Computed values

1. half-Heusler TiNiGe, external pressure of 12 GPa: DFT-PBEsol a-axis lattice constant 5.472 Å, ρ 7.263 g cm⁻³, ⟨dNN⟩ 2.370 Å, minimum first-shell distance around Ge 2.370 Å, longest Ge bond length in the first coordination shell 2.370 Å, relative volume variation -6.275 %; vs measured: TiNiGe (NiTiSi type, Pnma) at ambient pressure: density = 7.11 g/cm³ (293 K, X-ray density, X-ray diffraction)